[r²SCAN+U] BaSr7MnTi7O24 (R3m, #160): net spin moment = 0.00 μB/atom
[DFT (r2SCAN)] Hf2CrIn (P4/mmm, #123): net spin moment = 0.00 μB/atom
[DFT (r2SCAN)] YMgCo (Cmcm, #63): net spin moment = 0.00 μB/atom
[DFT (r2SCAN)] K3AcOs2O9 (P-3m1, #164): net spin moment = 0.00 μB/atom
[r²SCAN+U] Cs2KCoF6 (Immm, #71): net spin moment = 0.00 μB/atom
[r²SCAN+U] Sr3NiOs2O9 (P-3m1): net spin moment = 0.00 μB/atom
[DFT (r2SCAN)] ordered Ti2Te2.5S0.5 (C2/m, #12): net spin moment = 0.00 μB/atom
[DFT (r2SCAN)] Sc3In (Pm-3m, #221): net spin moment = 0.47 μB/atom [experiment: Sc3In (P63/mmc): saturation moment per atom 0.0413 μB]
[r²SCAN+rVV10] PuCl5F (Imm2): net spin moment = 0.50 μB/atom
[DFT (r2SCAN)] Y2NiAlSi (Imm2, #44): net spin moment = 0.08 μB/atom
[DFT (r2SCAN)] CsGdMo2O8 (P2/c, #13): net spin moment = 0.00 μB/atom
[DFT (r2SCAN)] Tl3Mg2US6 (C2/m, #12): net spin moment = 0.00 μB/atom